DFT results

With r²SCAN+U, we obtain for Bi2NiScO6 [Pc] an electron m* at 3° relative to the c axis of 3.7 mₑ, an effective mass of electrons at an angle of 3° to the normal of the (100) plane of 9.9 mₑ and an effective mass of electrons along the crystallographic b axis of 11 mₑ. With r2SCAN meta-GGA, we obtain for Y3RhIn3Ge2 [P-62m] a real relative permittivity (n² − k²) at 633 nm of 11 and an imaginary part of the dielectric function at 633 nm of 21. Calculations on monoclinic Fe<sub>4</sub>GeV [C2/m] with r2SCAN meta-GGA yield a density of electronic states at ε<sub>F</sub> of 0.62 per eV per atom. With r²SCAN+rVV10, we obtain for monoclinic GeIrS<sub>4</sub> [C2/m] (remark: metallic, and in good metals electrons carry most of the heat) a B/G of 2.56, a v<sub>l</sub> of 3.75 km/s, a shear sound velocity of 1.90 km/s, a mean sound velocity v<sub>m</sub> of 2.13 km/s, a Θ<sub>D</sub> of 238 K and a theoretical minimum κ<sub>L</sub> of 0.59 W/(m K). With r2SCAN meta-GGA, we obtain for orthorhombic AuTi<sub>2</sub>V [Ama2] an average volume of titanium atoms by Bader partitioning of 11.8 Å³, an average volume of vanadium atoms by Bader partitioning of 14.2 Å³ and an average volume of gold atoms by Bader partitioning of 26.0 Å³. Calculations on Cs2U3OsO12 [R-3m] with HSE06 hybrid DFT yield a calculated direct band gap of 1.73 eV. With r²SCAN + SOC, we obtain for hexagonal F<sub>6</sub>Fr<sub>2</sub>Th [P-62m] a valence-band spin splitting of 49 meV and a magnitude of the conduction-band spin splitting of 0.00 meV. With r2SCAN meta-GGA, we obtain for monoclinic FHfO<sub>4</sub>V [C2/m] a hole mass 7° off the c-axis of 3.9 mₑ and a hole effective mass at 7° from the a* axis of 12 mₑ. Calculations on triclinic C<sub>24</sub>H<sub>20</sub>BrNO<sub>3</sub> [P1] with r²SCAN+rVV10 yield a conduction-band density-of-states effective mass of 4.9 mₑ, a conduction-band effective DOS at room temperature of 2.7e+20 cm⁻³, an energy separation to the next conduction band of 0.11 eV, an effective mass (holes) of 34 mₑ, a hole density-of-states effective mass of 14 mₑ and an effective density of states for holes at room temperature of 1.3e+21 cm⁻³. With r2SCAN meta-GGA, we obtain for monoclinic BiPSc<sub>4</sub>Te<sub>2</sub> [P2/m] an ε″ (interband, 0.5 eV) of 8.1, an ε″ (interband, 0.75 eV) of 5.1, an ε″ (interband, 1 eV) of 8.2, an ε″ (interband, 1.25 eV) of 12, an ε″ (interband, 1.5 eV) of 11 and an ε″ (interband, 2 eV) of 9.6. Calculations on orthorhombic AlNi<sub>2</sub>ScY [Imm2] with r2SCAN meta-GGA yield a shear modulus μ of 39.5 GPa, an elastic modulus of 105 GPa, a Poisson's coefficient ν of 0.33, a mass density of 5.32 g/cm3, a K of 105 GPa and a universal anisotropic index of 0.85. Calculations on orthorhombic Au<sub>5</sub>Cu<sub>2</sub>Pt [Pbam] with r2SCAN meta-GGA yield a N(E<sub>F</sub>) with SOC of 0.31 per eV per atom. With r2SCAN meta-GGA, we obtain for orthorhombic Ba<sub>4</sub>Ge<sub>2</sub>MgN<sub>6</sub> [Fddd] a mean Bader charge on barium atoms of 1.42 e, a mean Bader charge on magnesium atoms of 1.66 e, a mean Bader charge on germanium atoms of 1.82 e and a mean Bader charge on nitrogen atoms of -1.83 e. With r2SCAN meta-GGA, we obtain for tetragonal Ir<sub>2</sub>NiV [P4/mmm] a Curie temperature T<sub>C</sub> of 91 K, a mean-field estimate of the ordering temperature of 106 K, a Θ<sub>CW</sub> of 106 K and an energy width of the spin-wave spectrum of 272 meV. With r²SCAN+rVV10, we obtain for monoclinic C<sub>12</sub>H<sub>22</sub>CaO<sub>14</sub> [C2] a stiffness matrix element C<sub>11</sub> of 57.6 GPa, a stiffness matrix element C<sub>12</sub> of 7.6 GPa, a stiffness matrix element C<sub>13</sub> of 19.3 GPa, a stiffness matrix element C<sub>22</sub> of 59.0 GPa, a stiffness matrix element C<sub>23</sub> of 13.7 GPa and a stiffness matrix element C<sub>33</sub> of 44.4 GPa. With r2SCAN meta-GGA, we obtain for monoclinic PtSc<sub>8</sub>Zn<sub>2</sub> [C2/m] a ΔH<sub>f</sub> of -0.39 eV atom⁻¹. Calculations on Na2RuO3 [C2/m] with r²SCAN shifted to the HSE06 gap yield a calculated absorption edge offset above E<sub>g</sub> of 0.07 eV, a direct absorption edge (α = 10 μm⁻¹) of 2.21 eV, a direct-transition absorption coefficient α(589 nm) of 0.00 per μm and an ideal solar cell efficiency η (thickness L = 0.5 μm, direct absorption) of 17.8 %. With r2SCAN meta-GGA, we obtain for orthorhombic GaHf<sub>2</sub>Zn<sub>2</sub> [Cmmm] an average interband ε₂ between 800 and 2500 nm of 35. With r2SCAN meta-GGA, we obtain for orthorhombic MnY3B7 [Cmcm] a mean Bader charge on yttrium atoms of 1.63 e, a mean Bader charge on manganese atoms of 0.63 e and a mean Bader charge on boron atoms of -0.79 e. With r2SCAN meta-GGA, we obtain for tetragonal Co<sub>3</sub>Ga<sub>4</sub>Ir [I4/mmm] a σ<sub>abs</sub>/V for a small spherical nanoparticle in water at λ = 400–700 nm of 17 μm²/μm³ and a σ<sub>abs</sub>/V for a small spherical nanoparticle in water at λ = 700–1350 nm of 6.1 μm²/μm³. With r2SCAN meta-GGA, we obtain for Y3Mg3RhCuAl [P-6] a reflectivity for light of wavelength 450 nm of 56 %, a reflectivity for light of wavelength 550 nm of 59 %, a reflectivity for light of wavelength 633 nm of 63 % and a reflectivity for light of wavelength 650 nm of 62 %. With r2SCAN meta-GGA, we obtain for monoclinic Ca<sub>2</sub>Ge<sub>3</sub>Pt [Cm] a σ<sub>abs</sub>/V for a small spherical nanoparticle in water at λ = 400–700 nm of 13 μm²/μm³ and a σ<sub>abs</sub>/V for a small spherical nanoparticle in water at λ = 700–1350 nm of 4.8 μm²/μm³. Calculations on tetragonal CoIrSi [P4/nmm] with r2SCAN meta-GGA yield a plasma frequency of 3.19 eV, a root mean square (RMS) electron velocity on the Fermi surface of 2.81 ×10⁵ m/s, a ρλ of 18.0 ×10⁻¹⁶ Ω m², a lowest free-carrier plasma energy of 2.97 eV, a largest principal value of ω<sub>p</sub> of 3.59 eV and a ρλ product along the best axis of 15.2 ×10⁻¹⁶ Ω m². With r²SCAN shifted to the HSE06 gap, we obtain for monoclinic CrLa<sub>2</sub>O<sub>6</sub> [C2/c] a long-wavelength refractive index of 2.18, a high-frequency relative permittivity of 4.75, a refractive index at 589 nm of 2.27, a Δn (long-wavelength limit) of 0.022, an optical birefringence at 589 nm of 0.034 and an Abbe coefficient of 16. With r2SCAN meta-GGA, we obtain for trigonal AgAs<sub>2</sub>Ni [P-3m1] a lightness (L*) of 83, an a* value of -1, a colour coordinate b* of 6 and a C*<sub>ab</sub> of 6. With r2SCAN meta-GGA, we obtain for TaNb2Mo3 [P4/mmm] a spectral width of the indefinite-permittivity range of 0.00 eV and an average interband ε₂ between 800 and 2500 nm of 32. Calculations on tetragonal CuGe<sub>4</sub>Ir<sub>3</sub>Y<sub>2</sub> [P-4m2] with r2SCAN meta-GGA yield a resistivity–mean free path product along the worst axis of 52.3 ×10⁻¹⁶ Ω m². Calculations on Tl3LaSm2S6 [C2/m] with HSE06 hybrid DFT (remark: 4f levels left out) yield a calculated direct band gap of 2.75 eV, a calculated SOC-corrected band gap of 2.34 eV and a calculated minimum direct band gap with spin-orbit coupling of 2.61 eV. With r²SCAN+rVV10 shifted to the HSE06 gap, we obtain for monoclinic MnTe<sub>6</sub>Tl<sub>2</sub>Zr<sub>2</sub> [C2/m] an index of refraction at 589 nm along a principal axis tilted 40° from a of 3.55, a principal index of refraction at λ = 589 nm with vibration direction 24° from c of 3.71 and a refractive index at 589 nm in a direction 7° from the b axis of 3.95. With GW (G₀W₀@r²SCAN), we obtain for thortveitite-type As<sub>2</sub>Mg<sub>2</sub>O<sub>7</sub> a calculated band-gap energy of 6.87 eV. With r2SCAN meta-GGA, we obtain for tetragonal FeNiScZr [P4mm] an electron occupation of the 3d subshell per scandium atom of 1.9, a barycentre of the filled part of the Sc 3d band referenced to the Fermi energy of -1.86 eV, an electron occupation of the 4d subshell per zirconium atom of 3.2, a barycentre of the filled part of the Zr 4d band referenced to the Fermi energy of -2.36 eV, an electron occupation of the 3d subshell per iron atom of 6.9 and a barycentre of the filled part of the Fe 3d band referenced to the Fermi energy of -1.51 eV. Calculations on triclinic MnO<sub>24</sub>P<sub>6</sub>Sb<sub>2</sub>V<sub>3</sub> [P1] with r²SCAN+U shifted to the HSE06 gap yield a principal index of refraction at λ = 589 nm with vibration direction 65° from c of 1.82, a principal index of refraction at λ = 589 nm with vibration direction 39° from c of 1.85 and an index of refraction at 589 nm along a principal axis tilted 22° from a of 1.98.